DFT results

According to diffusion Monte Carlo on cohesion (with LDA's fixed nodes, against r²SCAN), lithium hexafluoroarsenate in R-3 has a ΔE_coh (DMC − DFT) of 0.08 eV atom⁻¹.

According to diffusion Monte Carlo on cohesion (with LDA's fixed nodes, against r²SCAN+rVV10), arsenic pentafluoride in P6₃/mmc has a ΔE_coh (DMC − DFT) of -0.01 eV atom⁻¹.

At the diffusion Monte Carlo on cohesion (with LDA's fixed nodes, against r²SCAN+rVV10) level, B₂S₂O₉ in C2 shows a ΔE_coh (DMC − DFT) of -0.19 eV atom⁻¹.

At the diffusion Monte Carlo on cohesion (with LDA's fixed nodes, against r²SCAN) level, Al₄CON₂ in Pmn2₁ shows a ΔE_coh (DMC − DFT) of 0.00 eV atom⁻¹.

At the diffusion Monte Carlo on cohesion (with LDA's fixed nodes, against r²SCAN) level, alpha-boron suboxide shows a ΔE_coh (DMC − DFT) of -0.14 eV atom⁻¹.

At the diffusion Monte Carlo on cohesion (with LDA's fixed nodes, against r²SCAN+rVV10) level, beta-B2O3 in Cmc21 shows a ΔE_coh (DMC − DFT) of -0.09 eV atom⁻¹.

At the diffusion Monte Carlo on cohesion (with LDA's fixed nodes, against r²SCAN+rVV10) level, SiOS in I212121 shows a ΔE_coh (DMC − DFT) of -0.12 eV atom⁻¹.

At the diffusion Monte Carlo on cohesion (with LDA's fixed nodes, against r²SCAN) level, NaAlTe₂ in I-42d shows a ΔE_coh (DMC − DFT) of 0.10 eV atom⁻¹.

According to diffusion Monte Carlo on cohesion (with LDA's fixed nodes, against r²SCAN), Ba₂Si₅N₈ in Pmn2₁ has a ΔE_coh (DMC − DFT) of 0.02 eV atom⁻¹.

At the diffusion Monte Carlo on cohesion (with LDA's fixed nodes, against r²SCAN) level, ScAlCO in P6₃mc shows a ΔE_coh (DMC − DFT) of -0.09 eV atom⁻¹.

According to diffusion Monte Carlo on cohesion (with LDA's fixed nodes, against r²SCAN+rVV10), Mg₂OF₂ in R-3m has a ΔE_coh (DMC − DFT) of -0.14 eV atom⁻¹.

At the diffusion Monte Carlo on cohesion (with LDA's fixed nodes, against r²SCAN+rVV10) level, NaScTe2 in R-3m shows a ΔE_coh (DMC − DFT) of -0.18 eV atom⁻¹.